Computed values

Task: estimate the PBEsol result for Pca2₁ Hf<sub>0.5</sub>Zr<sub>0.5</sub>O<sub>2</sub> with 6.25% Ga on cation sites, compensated by vacancies on 1.56% of O sites ((111) film, biaxial strain ε = +1%, one quasi-random cation arrangement in a Hf<sub>15</sub>Zr<sub>15</sub>Ga<sub>2</sub>O<sub>63</sub> cell) (remark: not checked against measurements).
Answer: a-axis lattice parameter 5.262 Å, lattice constant b 5.036 Å and c lattice parameter 5.064 Å

Q: What does CCSD(T)//ωB97X-D3(BJ) give for the gas-phase DEA reaction CoF<sub>2</sub> + e⁻ → CoF + F⁻ (remark: not checked against measurements; a ground state's spin is unsure)?
A: The thermochemical threshold at 0 K is 2.19 eV.

Task: estimate the HSE06 on r2SCAN geometries result for a Ga atom (neighbours O at 1.82, 1.86 and 1.94 Å; nearest metal Zn at 2.96 Å; 1.9 Å from the defect) with the most spin in its sphere at an O vacancy (charge +1; the missing O was bonded to 2 Ga and 1 Zn; nearest metals Ga at 1.9 Å, Zn at 2.0 Å, Ga at 2.2 Å, Ga at 3.2 Å and Ga at 3.5 Å) in amorphous Ga-Zn oxide (Ga:Zn = 2:1) (remark: not checked against measurements; a learned potential made the glass; this method's Ga and In couplings were 30 to 70% too small in two measured radicals; the isotropic part lacks core polarization; this form is never the stable one in HSE06).
Answer: Fermi contact term of the ⁶⁹Ga nucleus 2806 MHz, smallest-magnitude principal value of the ⁶⁹Ga hyperfine tensor 2725 MHz, ⁶⁹Ga HFC tensor principal value of intermediate magnitude 2727 MHz and ⁶⁹Ga hyperfine principal value (largest in magnitude) 2966 MHz

Q: What does HSE06 on r2SCAN+rVV10 geometries give for monoclinic (P21/c) ZrO2 with Gd on 6.25% of the cation sites and Nb on 6.25% of the cation sites (stress-free, one quasi-random Zr28Gd2Nb2O64 cell) (remark: not checked against measurements; 4f levels left out)?
A: The calculated energy band gap (counting any defect levels) is 4.60 eV.

Q: What does LAK with a full core hole on r2SCAN geometries give for an O atom (neighbours Zn at 2.07 Å (which has 4 O), In at 2.13 Å (5 O), In at 2.17 Å (6 O), In at 2.18 Å (6 O)) in amorphous phase of In-Ga-Zn-O with 5:1:3 cation stoichiometry (quenched sample no. 4, free of defects, convolved with a 1 eV broadening function, energies calibrated on the observed peak of ZnO) (remark: not checked against measurements; a learned potential made the glass)?
A: The peak absorption cross section at the oxygen K edge (1st peak out of 2) is 0.92 Mb and the O K-edge XANES peak height (absolute cross section, 2nd of 2 peaks) is 0.68 Mb.

Q: What does LDA on rescaled PBEsol geometries give for the (430) surface of Cu (space group Fm-3m) (off-cut from (110), not reconstructed) (remark: not checked against measurements)?
A: The γ<sub>surf</sub> is 2.14 J m⁻².
In experiments on Cu (Fm-3m), the mean surface energy is 1.67 J/m².

Q: What does r2SCAN+rVV10 give for one W adatom on W(110) with substitutional In at x = 0.25 in the first atomic layer (remark: this method missed its lab check on metal adatoms; the added element's arrangement is assumed; one such structure, met by chance)?
A: The adsorption energy from the free atom, once it has entered or rearranged the surface is -8.355 eV.

Task: estimate the LAK on r2SCAN geometries result for an In atom (bonded to 6 O at 2.07 to 2.58 Å) in amorphous phase of In-Ga-Zn-O with 10:1:1 cation stoichiometry (non-defective cell, melt-quench realization 3) (remark: such values missed their lab check, which had only other elements; a learned potential made the glass).
Answer: ¹¹⁵In NQCC (C_Q) 184 MHz

Q: What does RPBE give for diffusion of the Al vacancy along the metastable form of the coincidence interface of Al-terminated θ-CuAl2(001) with N-terminated WC-type TaN(0001) (3:15 supercell match, relative rotation 15°, with the strain (0.1% and -3.7%) applied to TaN) (remark: the same calculation in r2SCAN missed its lab check; an idealized interface; the clean interface may be only metastable; a lower structure may exist)?
A: The migration barrier along [010] is 1.46 eV, the migration barrier along [-100] is 1.46 eV, the minimum migration barrier over directions, relative to the bulk value is 0.94 eV and the migration barrier in the easiest direction minus the bulk's, plus the segregation energy is -0.40 eV.

Task: estimate the HSE06 on r2SCAN geometries result for a Zn atom (bonded to 4 O; to 5 O without the defect; 3.95 Å from the defect) at an O vacancy holding two H (charge 0; as two H on metals; the missing O was bonded to 2 Ga and 1 Zn; nearest metals Zn at 1.9 Å, Ga at 1.9 Å, Ga at 2.1 Å, Ga at 3.0 Å and Ga at 3.1 Å) in amorphous In-Ga-Zn oxide (In:Ga:Zn = 1:1:4) (remark: such values missed their lab check; a learned potential made the glass; includes a lasting rearrangement of the glass).
Answer: ⁶⁷Zn quadrupole coupling constant (C_Q) -30.2 MHz

Q: What does r2SCAN+rVV10 give for the ligand transfer O* + SF4 → O-SF3* + F*, which hands F to a top Si atom (originally bonded to 4 O) on amorphous SiO2 with 1.4 free OH per nm² (1.45 nm² cell) (remark: not checked against measurements; one patch of a glass that a learned potential made; the site is in a strained three-membered ring; the surface is metastable, as it has a lower form)?
A: The adsorption energy of the unreacted molecule (negative = exothermic) is -0.54 eV.

Q: What does r2SCAN+rVV10 give for HfO<sub>2</sub> in the polar orthorhombic Pca2_1 structure with Zr replacing 75% of the cations, the dopants filling adjacent (001) cation planes of the polar phase in turn (stress-free Zr<sub>24</sub>Hf<sub>8</sub>O<sub>64</sub> cell, monodomain, 1 = long axis, 3 = polarization direction with fluorite as the nonpolar reference) (remark: not checked against measurements)?
A: The 33 component of the piezoelectric stress tensor e is -1.58 C/m2, the 31 component of the piezoelectric stress tensor e is -1.63 C/m2, the 32 component of the piezoelectric stress tensor e is -1.77 C/m2, the 15 component of the piezoelectric stress tensor e is -0.25 C/m2 and the 24 component of the piezoelectric stress tensor e is 0.71 C/m2.